First-principles data

a model fitted to full electron-phonon transport (PBEsol, on bands fitted to HSE06's, with spin-orbit coupling) run on Rb3Au2Br (space group I4/mmm) finished: maximum p-type power factor (direction-averaged, from a model fitted to full matrix elements) = 5.1 μW/(cm K²)
a model fitted to full electron-phonon transport (PBEsol, on bands fitted to HSE06's, with spin-orbit coupling) run on LiAl3SiAs2 (space group P3m1), carriers: holes finished: maximum p-type power factor (direction-averaged, from a model fitted to full matrix elements) = 13 μW/(cm K²)
a model fitted to full electron-phonon transport (PBEsol, on bands fitted to HSE06's) run on Al2SiO5 (space group Cmcm), carriers: holes finished: maximum p-type power factor (direction-averaged, from a model fitted to full matrix elements) = 6.2 μW/(cm K²)
a model fitted to full electron-phonon transport (PBEsol, on bands fitted to HSE06's, with spin-orbit coupling) run on CaSnTe2 (space group P4/nmm), carriers: holes finished: maximum p-type power factor (direction-averaged, from a model fitted to full matrix elements) = 52 μW/(cm K²)
a model fitted to full electron-phonon transport (PBEsol, on bands fitted to HSE06's, with spin-orbit coupling) run on CuAu2TaTe4 (space group P-42m), carriers: holes finished: maximum p-type power factor (direction-averaged, from a model fitted to full matrix elements) = 29 μW/(cm K²)
a model fitted to full electron-phonon transport (PBEsol, on bands fitted to HSE06's, with spin-orbit coupling) run on Bi2O2S (space group Pnnm), carriers: holes finished: maximum p-type power factor (direction-averaged, from a model fitted to full matrix elements) = 5.9 μW/(cm K²)
a model fitted to full electron-phonon transport (PBEsol, on bands fitted to HSE06's, with spin-orbit coupling) run on ZrAuGa (space group F-43m), carriers: holes finished: maximum p-type power factor (direction-averaged, from a model fitted to full matrix elements) = 31 μW/(cm K²)
a model fitted to full electron-phonon transport (PBEsol, on bands fitted to HSE06's, with spin-orbit coupling) run on AgIn5Se8 (space group P-42m) finished: maximum p-type power factor (direction-averaged, from a model fitted to full matrix elements) = 6.9 μW/(cm K²)